First-principles data

At the r²SCAN level, Ga₃IrSr₄ (Pmm2) shows a modulus of rigidity of 20.6 GPa, a Young's modulus (Y) of 52.1 GPa, a Poisson's coefficient ν of 0.26, a density of 5.26 g/cc, an inverse volume compressibility of 36.3 GPa and an elastic anisotropy index Aᵁ of 0.60.
At the r²SCAN level, SnAlPt (F4̄3m) shows a tin 5p occupation number per atom of 2.6 and an occupied Sn 5p band center relative to the Fermi level of -3.86 eV.
At the r²SCAN+rVV10 shifted to the HSE06 gap level, La₂OSBr₂ (Pmc2₁) shows a RI at 589 nm (along a) of 2.22, a real part of the refractive index for E ∥ b at 589 nm of 2.14 and a refractive index for 589 nm light polarised parallel to the c-axis of 2.21.
At the r²SCAN level, Al₂Ga₂MgCa (P3̄m1) shows an energy width ΔE of the hyperbolic window of 0.00 eV and a mean imaginary dielectric constant ε₂ due to interband transitions at wavelengths of 800 to 2500 nm of 25.